We ran r2SCAN on cubic SeTi [Pm-3m] and found that its average DOS within approximately ±0.4 eV of the Fermi level is 0.538 states/eV per atom.

When monoclinic BaSc2Se6Sr [Cm] is calculated with PBEsol, the static dielectric constant is 19.1.

When orthorhombic Be2Hg2STe3 [Pmm2] is calculated with r2SCAN, the formation energy per atom is -0.32 eV/atom.

When tetragonal CoPdZr4 [P4/mmm] is calculated with r2SCAN (remark: doubtful), the min. optical phonon freq. at Γ (imag. as negative) is 76.08 cm^-1.

We ran MACE-MPA-0 (machine-learned potential) on CrB-type GeY and found that its volume is 23.0 Å^3/atom.

We ran r2SCAN on rhombohedral N3TaW2 [R32] and found that its average DOS within approximately ±0.4 eV of the Fermi level is 0.448 states/eV per atom, its arithmetic mean of the Voigt and Reuss shear moduli is 197.3 GPa, its Young's modulus (Voigt–Reuss–Hill average) is 505.5 GPa, its highest zone-center phonon frequency of the computed cell is 557.1 cm^-1, its mixing enthalpy with respect to P-6m2 WN and P-6m2 TaN is -4.830 meV atom⁻¹ and its Poisson's ratio (Hill) is 0.281.

When rhombohedral BaBrNSr [R3m] is calculated with HSE06, the calculated VBM–CBM gap is 2.77 eV.

When tetragonal Al2CaS4 [I422] is calculated with HISS, the volume is 21.9 Å^3/atom.